{"compound": "CH3O* → CH3* + O* on Mo(321)", "method": "rev-vdW-DF2", "remark": "this method missed its lab check", "E_TS − E_IS, with the adsorbed reactant as initial state [eV]": 1.31}
{"compound": "dissociation of adsorbed SiCl2N(CH3)2 into adsorbed N(CH3)2 and SiCl2 on the Si-terminated NbSi2(10-12) surface", "method": "RPBE//rev-vdW-DF2", "E_TS − E_IS, with the adsorbed reactant as initial state [eV]": 0.49}
{"compound": "the reaction CH3CO* → CH3* + CO* on Ru(0001)", "method": "rev-vdW-DF2", "remark": "this method missed its lab check", "E_TS − E_IS, with the adsorbed reactant as initial state [eV]": 0.88}
{"compound": "dissociation of adsorbed Co(cyclo[CCHCHCHCH]) into Co* and cyclo[CCHCHCHCH]* on Co(0001)", "method": "optB88-vdW//rev-vdW-DF2", "remark": "the same calculation in rev-vdW-DF2 missed its lab check; the saddle has no imaginary mode on a rigid slab", "E_TS − E_IS, with the adsorbed reactant as initial state [eV]": 0.75}
{"compound": "Rh(CH2CHCH2)(CO)2* dissociation into Rh(CO)2* and CH2CHCH2* on the Al/Rh-terminated RhAl(110) surface", "method": "RPBE//rev-vdW-DF2", "E_TS − E_IS, with the adsorbed reactant as initial state [eV]": 0.77, "apparent activation barrier, referenced to the gas-phase reactant [eV]": -0.69}
{"compound": "reaction Al(acac)* → Al* + acac* on Al/Ni-terminated NiAl(110)", "system": "acac: acetylacetonate", "method": "RPBE//rev-vdW-DF2", "E_TS − E_IS, with the adsorbed reactant as initial state [eV]": 2.16}
{"compound": "elementary step CH3C(C)(CH3)NH2* + * → CH3C(C)CH3* + NH2* on Ni(111)", "method": "optB88-vdW//rev-vdW-DF2", "remark": "the same calculation in rev-vdW-DF2 missed its lab check", "E_TS − E_IS, with the adsorbed reactant as initial state [eV]": 1.06}
{"compound": "dissociation of adsorbed CH3NCNCH2 into adsorbed CH3NCN and CH2 on the Si-terminated CoSi2(111) surface", "method": "optB88-vdW//rev-vdW-DF2", "remark": "the same calculation in rev-vdW-DF2 missed its lab check", "E_TS − E_IS, with the adsorbed reactant as initial state [eV]": 1.03}